First-principles data

According to r2SCAN+U, PdCrF6 [P-1] has a mean on site force constant (Pd) of 438 N/m, a mean on site force constant (Cr) of 412 N/m and a mean on site force constant (F) of 136 N/m. At the r2SCAN+rVV10 level, KTlBr4 [Pnna] shows a mean on site force constant (K) of 25 N/m, a mean on site force constant (Tl) of 147 N/m and a mean on site force constant (Br) of 56 N/m. At the r2SCAN+rVV10 level, GaGeS [R-3m] shows a mean on site force constant (Ga) of 146 N/m, a mean on site force constant (Ge) of 237 N/m and a mean on site force constant (S) of 119 N/m. At the r2SCAN+U level, monoclinic Cu2NiO4 [C2/c, monoclinic] shows a mean on site force constant (Cu) of 405 N/m, a mean on site force constant (Ni) of 125 N/m and a mean on site force constant (O) of 233 N/m.